First-principles data

1. BaLaZn4 (space group P6/mmm, no. 191): r²SCAN elastic stiffness C11 66.8 GPa, elastic stiffness C12 45.7 GPa, elastic stiffness C13 21.2 GPa, elastic stiffness C33 56.8 GPa, elastic stiffness C44 3.8 GPa
2. Nd3Au3Sb4 (space group I-43d): r2SCAN+rVV10 elastic stiffness C11 144 GPa, elastic stiffness C12 58.6 GPa, elastic stiffness C44 46.9 GPa
3. Mn2VSe6 (space group C2/m, no. 12): r2SCAN+rVV10 elastic stiffness C11 43.3 GPa, elastic stiffness C12 24.6 GPa, elastic stiffness C13 37.6 GPa, elastic stiffness C22 98.5 GPa, elastic stiffness C23 23.7 GPa, elastic stiffness C33 54.5 GPa
4. CsZnAlAs2 (space group Cmme, no. 67): r2SCAN+rVV10 elastic stiffness C44 15.9 GPa, elastic stiffness C55 9.3 GPa, elastic stiffness C66 14.2 GPa
5. Sc2Pd3Ga (space group P-3m1, no. 164): r²SCAN elastic stiffness C11 176 GPa, elastic stiffness C12 108 GPa, elastic stiffness C13 106 GPa, elastic stiffness C33 201 GPa, elastic stiffness C44 4.9 GPa, elastic stiffness C14 -1.3 GPa
6. YPt2In7 (space group I4/mmm, no. 139): r²SCAN elastic stiffness C11 143 GPa, elastic stiffness C12 46.1 GPa, elastic stiffness C13 62.0 GPa, elastic stiffness C33 135 GPa, elastic stiffness C44 38.4 GPa, elastic stiffness C66 36.5 GPa
7. YIn3Se6 (space group P21/m, no. 11): r2SCAN+rVV10 elastic stiffness C46 2.6 GPa
8. AgMnO3 (space group P-1, no. 2): r2SCAN+U elastic stiffness C24 12.7 GPa, elastic stiffness C25 -0.7 GPa, elastic stiffness C26 3.4 GPa, elastic stiffness C34 19.8 GPa, elastic stiffness C35 -11.6 GPa, elastic stiffness C36 13.9 GPa
9. C8H11Cl2CuN2 (space group P-1, no. 2): r2SCAN+rVV10 elastic stiffness C11 24.8 GPa, elastic stiffness C12 15.1 GPa, elastic stiffness C13 12.5 GPa, elastic stiffness C22 35.0 GPa, elastic stiffness C23 15.1 GPa, elastic stiffness C33 28.9 GPa
10. BaCa4Ag5 (space group P4/mmm): r²SCAN elastic stiffness C11 52.9 GPa, elastic stiffness C12 27.7 GPa, elastic stiffness C13 27.9 GPa, elastic stiffness C33 57.2 GPa, elastic stiffness C44 18.0 GPa, elastic stiffness C66 16.6 GPa
11. YCo2Al10 (space group Cmcm, no. 63): r²SCAN elastic stiffness C44 74.6 GPa, elastic stiffness C55 83.4 GPa, elastic stiffness C66 74.4 GPa
12. ZrTaNi6 (space group P-6m2): r²SCAN elastic stiffness C11 360 GPa, elastic stiffness C12 149 GPa, elastic stiffness C13 138 GPa, elastic stiffness C33 382 GPa, elastic stiffness C44 66.8 GPa
13. ZrMnAl (space group Imma, no. 74): r²SCAN elastic stiffness C11 203 GPa, elastic stiffness C12 31.5 GPa, elastic stiffness C13 28.2 GPa, elastic stiffness C22 212 GPa, elastic stiffness C23 45.7 GPa, elastic stiffness C33 187 GPa
14. Ba3GeO5 (space group P-43m, no. 215): r²SCAN elastic stiffness C11 100 GPa, elastic stiffness C12 65.4 GPa, elastic stiffness C44 32.1 GPa
15. K2ThMo3O12 (space group C2/c, no. 15): r²SCAN elastic stiffness C44 27.1 GPa, elastic stiffness C55 18.4 GPa, elastic stiffness C66 23.4 GPa, elastic stiffness C15 -9.9 GPa, elastic stiffness C25 -1.8 GPa, elastic stiffness C35 -0.1 GPa
16. C6H5NO7PbS (space group P-1, no. 2): r2SCAN+rVV10 elastic stiffness C11 31.7 GPa, elastic stiffness C12 16.2 GPa, elastic stiffness C13 25.5 GPa, elastic stiffness C22 38.7 GPa, elastic stiffness C23 18.3 GPa, elastic stiffness C33 54.0 GPa
17. Ca2Ru2GeSi (space group P4mm, no. 99): r²SCAN elastic stiffness C11 172 GPa, elastic stiffness C12 54.6 GPa, elastic stiffness C13 43.0 GPa, elastic stiffness C33 76.8 GPa, elastic stiffness C44 34.3 GPa, elastic stiffness C66 83.3 GPa
18. CuAlF6 (space group R-3): r²SCAN elastic stiffness C11 115 GPa, elastic stiffness C12 -13.9 GPa, elastic stiffness C13 47.7 GPa, elastic stiffness C33 168 GPa, elastic stiffness C44 86.2 GPa, elastic stiffness C14 -35.1 GPa
19. La4IrGe2 (space group C2/m, no. 12): r²SCAN elastic stiffness C11 73.2 GPa, elastic stiffness C12 41.9 GPa, elastic stiffness C13 40.1 GPa, elastic stiffness C22 105 GPa, elastic stiffness C23 52.8 GPa, elastic stiffness C33 101 GPa
20. Sr2Au7In (space group P-4m2, no. 115): r²SCAN elastic stiffness C11 76.4 GPa, elastic stiffness C12 68.9 GPa, elastic stiffness C13 78.1 GPa, elastic stiffness C33 133 GPa, elastic stiffness C44 15.9 GPa, elastic stiffness C66 12.5 GPa
21. Li3UO4 (space group I4/mmm, no. 139): r2SCAN+U elastic stiffness C11 235 GPa, elastic stiffness C12 70.0 GPa, elastic stiffness C13 52.0 GPa, elastic stiffness C33 145 GPa, elastic stiffness C44 67.3 GPa, elastic stiffness C66 68.5 GPa
22. manganese aluminum (MnAl) (space group Pnma, no. 62): r²SCAN elastic stiffness C44 54.4 GPa, elastic stiffness C55 43.6 GPa, elastic stiffness C66 97.7 GPa
23. Ti6CBi (space group R-3m, no. 166): r²SCAN elastic stiffness C11 244 GPa, elastic stiffness C12 83.4 GPa, elastic stiffness C13 76.9 GPa, elastic stiffness C33 198 GPa, elastic stiffness C44 75.0 GPa, elastic stiffness C14 5.5 GPa
24. ZrAu6Zn (space group C2/m, no. 12): r²SCAN elastic stiffness C44 41.0 GPa, elastic stiffness C55 20.2 GPa, elastic stiffness C66 36.7 GPa, elastic stiffness C15 -18.1 GPa, elastic stiffness C25 -3.3 GPa, elastic stiffness C35 12.4 GPa